DFT results

[DFT (r2SCAN)] InGaZnO4 in the amorphous phase, O atom (bonded to 3 In and 1 Zn; 3.53 Å from the defect) at an O vacancy (charge 0; the missing O was bonded to 1 In and 2 Ga; nearest metals Ga at 1.6 Å, Ga at 1.8 Å, In at 2.3 Å, Zn at 2.9 Å and Zn at 3.0 Å) (remark: not checked against measurements; a learned potential made the glass; with the core hole its sign may differ): initial-state chemical shift of the O 1s binding energy from its mean in the defect-free film = -0.29 eV, O 1s binding energy shift without final-state effects, relative to the same atom in the absence of the defect = -0.01 eV